At the r2SCAN level, an O atom (bonded to 1 In, 1 Ga and 2 Zn; 3.74 Å from the defect) at interstitial H (charge -1; as a hydroxyl; nearest metals Ga at 2.4 Å, Zn at 2.5 Å, Ga at 2.7 Å, In at 2.9 Å and Zn at 3.0 Å) in amorphous InGaZnO4 of low density (5.53 g/cm³) (remark: such values missed their lab check; a learned potential made the glass; metals trap two of the electrons, and in HSE06 such forms are almost never as stable as charge +1; includes a lasting rearrangement of the glass) shows an electric quadrupole coupling constant C_Q of the O-17 nucleus of -1.76 MHz and an EFG asymmetry parameter η of 0.57.